Simulation summary

[r2SCAN+SOC] YScAgIn (F-43m), neutral Ag_In, 32-atom host supercell: electronic DOS in a window of about ±0.4 eV centered on the Fermi energy = 0.753 states/eV per atom
[vdW-DF] Ba3FeSb2O6 (P-3m1) (remark: not the ground state): electronic DOS in a window of about ±0.4 eV centered on the Fermi energy = 0.421 states/eV per atom, DOS spin polarization near EF = -46.42 %, highest spin magnetic moment among all atomic sites = 3.510 Bohr magnetons
[r2SCAN] Ir8NbSn15 (F-43m): electronic DOS in a window of about ±0.4 eV centered on the Fermi energy = 0.375 states/eV per atom
[HSE06] Ag5In4 (P-1), neutral Ag_In (next to 9 Ag and 3 In), 36-atom host supercell: electronic DOS in a window of about ±0.4 eV centered on the Fermi energy = 0.287 states/eV per atom